Simulation summary

Mg₂CdZnTe₄ [Pmm2, #25] was studied in PBEsol, where its mean electronic relative permittivity equals 7.093 and its long-wavelength refractive index (mean over directions) equals 2.663. HgTl₂Cl₂ [I4/mmm, #139] was studied in r2SCAN, where its mean electronic relative permittivity equals 4.089 and its long-wavelength refractive index (mean over directions) equals 2.022. Within PBEsol, In₃AlP₃As [Amm2, #38] ((010) biaxial strain, ε = -1.2%) (remark: doubtful) is found to have a mean electronic relative permittivity of 10.77 and a long-wavelength refractive index (mean over directions) of 3.281. SrBiBS₄ [C2/m, #12] was studied in r2SCAN+D3(BJ), where its mean electronic relative permittivity equals 6.133 and its long-wavelength refractive index (mean over directions) equals 2.477.